{"formula": "I-42d CdSiAs2(110) on R-3m NaYS2(0001)", "xc": "r2SCAN+rVV10", "ideal work of separation (W_sep) [J/m2]": 0.28, "shortest interfacial contact distance [Å]": 2.64, "interface dipole (ID) [eV]": 1.59}
{"formula": "film of tetragonal AlInP₂(112) [zincblende (110)] on monoclinic SrNb₂O₆(010)", "xc": "r2SCAN+rVV10", "ideal work of separation (W_sep) [J/m2]": 0.68, "shortest interfacial contact distance [Å]": 1.83, "interface dipole (ID) [eV]": 1.09}
{"formula": "Pm-3m LiTl(100) on Fd-3m YPt2(100)", "xc": "r2SCAN+rVV10", "ideal work of separation (W_sep) [J/m2]": 2.14, "shortest interfacial contact distance [Å]": 2.51, "Φ(LiTl) − Φ(YPt₂) [eV]": -1.04}
{"formula": "film of tetragonal TiAlN₂(001) [rock salt (100)] on cubic LaSb(100)", "xc": "r2SCAN+rVV10", "ideal work of separation (W_sep) [J/m2]": 1.27, "shortest interfacial contact distance [Å]": 2.83, "Φ(TiAlN₂) − Φ(LaSb) [eV]": -2.25}
{"formula": "film of tetragonal Sn(101) on tetragonal NbO₂(100)", "xc": "r2SCAN+rVV10", "remark": "this method failed a lab check: work of separation", "ideal work of separation (W_sep) [J/m2]": 0.65}
{"formula": "Bi(0001)/BiOCl(001) (matlockite type)", "xc": "r2SCAN+rVV10", "remark": "this method failed a lab check: a work of adhesion's change between two substrates", "separation work [J/m2]": 0.29, "work of adhesion Wad (at most 2γ_metal) [J/m2]": 0.29, "contact angle [deg]": 94}
{"formula": "film of tetragonal SmSF(001) on orthorhombic La₃TaO₇(100)", "xc": "r2SCAN+rVV10", "ideal work of separation (W_sep) [J/m2]": 0.41, "shortest interfacial contact distance [Å]": 3.37, "interface dipole (ID) [eV]": 1.76}
{"formula": "film of rhombohedral Ba₃Nb₂O₈(0001) on rhombohedral CaCO₃(0001)", "xc": "r2SCAN+rVV10", "ideal work of separation (W_sep) [J/m2]": 1.28, "shortest interfacial contact distance [Å]": 2.21, "interface dipole (ID) [eV]": -1.20}
{"formula": "film of orthorhombic BaPdS₂(110) on tetragonal AgAlSe₂(110)", "xc": "r2SCAN+rVV10", "ideal work of separation (W_sep) [J/m2]": 0.62, "shortest interfacial contact distance [Å]": 2.31, "interface dipole (ID) [eV]": -1.98}
{"formula": "film of oP₁₀-CrB₄(001) on cubic BP(110)", "xc": "r2SCAN+rVV10", "remark": "this method failed a lab check: work of separation", "ideal work of separation (W_sep) [J/m2]": 3.78}
{"formula": "Ba(110)/KBr(001) (rock salt type)", "xc": "r2SCAN+rVV10", "remark": "this method failed a lab check: a work of adhesion's change between two substrates", "separation work [J/m2]": 0.24, "work of adhesion Wad (at most 2γ_metal) [J/m2]": 0.24, "contact angle [deg]": 113}
{"formula": "film of η′-Cu₆Sn₅(001) on bcc Nb(110)", "xc": "r2SCAN+rVV10", "ideal work of separation (W_sep) [J/m2]": 3.02, "shortest interfacial contact distance [Å]": 2.54, "Φ(Cu₆Sn₅) − Φ(Nb) [eV]": -0.25}
{"formula": "Fm-3m Ag(100) on Pm-3m KHgF3(100)", "xc": "r2SCAN+rVV10", "remark": "this method failed a lab check: work of separation", "ideal work of separation (W_sep) [J/m2]": 1.58}
{"formula": "film of tetragonal PbTiO₃(100) on tetragonal Cu₂CdGeSe₄(001)", "xc": "r2SCAN+rVV10", "ideal work of separation (W_sep) [J/m2]": 0.82, "shortest interfacial contact distance [Å]": 1.93, "interface dipole (ID) [eV]": -0.05}
{"formula": "film of perovskite YScO₃(001) on orthorhombic Sb₂S₃(100)", "xc": "r2SCAN+rVV10", "ideal work of separation (W_sep) [J/m2]": 0.48, "shortest interfacial contact distance [Å]": 2.14, "interface dipole (ID) [eV]": -0.50}
{"formula": "film of monoclinic NbSe₃(101̄) on bcc Nb(110)", "xc": "r2SCAN+rVV10", "ideal work of separation (W_sep) [J/m2]": 2.54, "shortest interfacial contact distance [Å]": 2.48, "Φ(NbSe₃) − Φ(Nb) [eV]": 0.04}
{"formula": "film of aragonite-type LaBO₃(011) on monoclinic NiPS₃(001)", "xc": "r2SCAN+rVV10", "ideal work of separation (W_sep) [J/m2]": 0.45, "shortest interfacial contact distance [Å]": 3.02, "interface dipole (ID) [eV]": -0.23}
{"formula": "CoAl(110) on Zr-ended SrZrO3(101) (orthorhombic perovskite structure)", "xc": "r2SCAN+rVV10", "remark": "this method failed a lab check: a work of adhesion's change between two substrates", "separation work [J/m2]": 1.68, "work of adhesion Wad (at most 2γ_metal) [J/m2]": 1.68, "contact angle [deg]": 112}
{"formula": "Zn(0001)/Ta₃N₅(011) (pseudobrookite type)", "xc": "r2SCAN+rVV10", "remark": "this method failed its lab check", "separation work [J/m2]": 0.97, "work of adhesion Wad (at most 2γ_metal) [J/m2]": 0.97}
{"formula": "film of orthorhombic MoO₃(100) on tetragonal LaCuOS(102)", "xc": "r2SCAN+rVV10", "ideal work of separation (W_sep) [J/m2]": 0.87, "shortest interfacial contact distance [Å]": 2.47, "interface dipole (ID) [eV]": 2.39}
{"formula": "film of α-Mg₃Sb₂(0001) on orthorhombic SiS₂(010)", "xc": "r2SCAN+rVV10", "ideal work of separation (W_sep) [J/m2]": 0.26, "shortest interfacial contact distance [Å]": 2.69, "interface dipole (ID) [eV]": 0.71}
{"formula": "P63/mmc PtSb(10-10) on R-3m YOF(0001)", "xc": "r2SCAN+rVV10", "remark": "this method failed a lab check: work of separation", "ideal work of separation (W_sep) [J/m2]": 0.30}
{"formula": "film of Heusler Co₂FeSi(110) on rhombohedral BiFeO₃(112̄0)", "xc": "r2SCAN+rVV10", "remark": "this method failed a lab check: work of separation", "ideal work of separation (W_sep) [J/m2]": 1.92}
{"formula": "film of cubic ScSb(100) on tetragonal MoO₂(100)", "xc": "r2SCAN+rVV10", "ideal work of separation (W_sep) [J/m2]": 1.15, "shortest interfacial contact distance [Å]": 1.93, "Φ(ScSb) − Φ(MoO₂) [eV]": -1.87}